Calculated properties

formula & system & theory & minimum Mo-Al distance from the solute [Å] & minimum Mo-Cu distance from the solute [Å] & Bader charge of the Mo solute [e] & on-site moment of the Mo solute by Hirshfeld population analysis [μB] & V$_{Voronoi}$ of the Mo solute [Å^3] \\
\hline
Mo occupying Al sites at the (211) twin boundary of θ-CuAl$_{2}$ & most stable site, one solute atom per 0.74 nm² & r²SCAN & 2.58 & 2.73 & -0.91 & 0.00 & 15.3 \\